Crystal & Symmetry & Theory & ρ [g cm⁻³] & Decomposition energy ΔE$_d$ (compound minus competing phases) [meV atom⁻¹] & Cohesive energy [eV atom⁻¹] & Total density of states (TDOS) at E$_F$ [per eV per atom] \\
\hline
Cs$_2$HgSbCl$_6$ & Fm$\bar{3}$m & r2SCAN+rVV10 & 4.14 & 76 & 2.80 & 0.21 \\